DFT results

[r2SCAN] Ti at the coincidence interface of Ru(0001) with Si-terminated 3C-SiC(111), most stable site, one solute atom per 0.76 nm², matched at 4:3 surface cells, rotated by 30°, SiC strained by 1.4% and 1.4% (remark: an idealized interface, with no sites tried inside the SiC): shortest Ti-C distance from the solute = 2.44 Å, shortest Ti-Ru distance from the solute = 2.66 Å, shortest Ti-Si distance from the solute = 2.74 Å, Bader charge of the Ti solute = 1.49 e, Hirshfeld magnetic moment of the Ti solute = 0.00 μB, Voronoi volume of the Ti solute = 14.5 Å³